crystal & space group & case & method & remark & result \\
\hline
OsCoSb4 & P2/m & (110) surface, 11.3 Å film & DFT (PBEsol) & - & DOS within ~0.2 eV of EF 0.546 states/eV per atom \\
rock-salt TiN & Fm-3m & (001) surface, 6.4 Å film & PW91 & - & DOS within ~0.2 eV of EF 0.417 states/eV per atom \\
MoGeSi & Cmcm & - & DFT (PBE) & doubtful & DOS within ~0.2 eV of EF 0.139 states/eV per atom \\
VFe & - & (110) film, ca. 10 Å thick, outermost vanadium exchanged for aluminum & DFT (PBE) & - & DOS within ~0.2 eV of EF 0.579 states/eV per atom; spin polarization P close to the Fermi level -4.31 %; maximum atom-resolved spin moment 1.145 μB \\
strontium & - & (311) film, ca. 8 Å thick, outermost strontium exchanged for cesium & DFT (PBE) & - & DOS within ~0.2 eV of EF 1.346 states/eV per atom \\
MoNi & - & (101) film, parent-cubic {111} orientation, thickness of about 11 Å, with replacement of the outermost nickel by cobalt & DFT (PBEsol) & - & DOS within ~0.2 eV of EF 1.045 states/eV per atom \\
CoNiB & Ima2 & (010) surface plane, 7.4 Å thick layer & DFT (PBEsol) & - & DOS within ~0.2 eV of EF 0.976 states/eV per atom; spin polarization P close to the Fermi level -22.62 %; maximum atom-resolved spin moment 1.300 μB \\
orthorhombic platinum silicide & Pnma & (100) surface plane, 13.9 Å thick layer & DFT (PBEsol) & - & DOS within ~0.2 eV of EF 0.297 states/eV per atom \\